Simulation summary

Compound & Symmetry & Theory & Result \\
\hline
Ce2Fe2O5S2 & I4/mmm & r2SCAN shifted to the HSE06 gap & refractive index at 589 nm (across c) 2.79; refractive index at 589 nm (along c) 3.51 \\
BaRh4As12 & Im-3 & DFT (r2SCAN) & highest NQR line (As) 45.4 MHz \\
CsSn4O8 & I4/m & DFT (r2SCAN) & calculated band gap with spin-orbit coupling 0.00 eV \\
V2Ni6Rh & C2/m & DFT (r2SCAN) & volume 11.2 Å³/atom \\
AmCl2S2 & No. 12 & r2SCAN+rVV10 & electron mass within layers 3.7 m_e; electron density of states mass 5.5 m_e; effective density of conduction states at 300 K 3.2e+20 per cm³; distance to the next conduction band of its spin 0.10 eV; hole mass 2.5 m_e; hole mass within layers 4.9 m_e \\
Co12Pt17 & No. 217 & r2SCAN+SOC & spin magnetisation 0.93 T \\
MnCr2Te4 & Fd-3m & r2SCAN+rVV10 & bulk modulus 58 GPa \\
La3Cu2Au4 & C2/m & DFT (r2SCAN) & reflectance (450 nm) 44 %; reflectance (550 nm) 46 %; reflectance (633 nm) 71 %; reflectance (650 nm) 73 % \\
Ni2PtSn & Fm-3m & DFT (r2SCAN) & colour CIELAB (L*) 79; colour CIELAB (a*) -1; colour CIELAB (b*) 16; colour CIELAB (C*) 16 \\
Ba2BiZnO5 & Cmc21 & DFT (r2SCAN) & formation energy -2.01 eV/atom \\
C14H13NOS & No. 4 & r2SCAN+rVV10 & field gradient Vzz (O) 20.1 ×10²¹ V/m²; field gradient's asymmetry (O) 0.98; quadrupole coupling size (O) 12.5 MHz; highest NQR line (O) 3.31 MHz; field gradient Vzz (N) -6.83 ×10²¹ V/m²; field gradient's asymmetry (N) 0.24 \\
γ-O3U & No. 141 & DFT (r2SCAN) & mean Bader basin volume (U) 14.8 Å³; mean Bader basin volume (O) 15.1 Å³ \\